Computed values

clean Si(001)-(2×1) surface, reaction AsH3(g) → AsH2* + H* (dissociative adsorption) at facing atoms of two dimer rows (bare Si and bare Si), surface cell area 2.36 nm² by transition-state theory on RPBE//r²SCAN+rVV10 (remark: r2SCAN+rVV10 missed its lab check on barriers; a state with two lone dangling bonds may have a lower, spin-polarized form) => log10 of the rate constant in s⁻¹ from the adsorbed state at 400 °C 11.9, log10 of the rate constant in s⁻¹ from the adsorbed state at 600 °C 12.0, log10 of the rate constant in s⁻¹ from the adsorbed state at 800 °C 12.1, log10 of the rate constant in s⁻¹ from the adsorbed state at 1000 °C 12.2